{"formula": "TiCu2Ir", "sg": "Pmm2", "xc": "HSE06", "calculated bandgap energy [eV]": 0.00}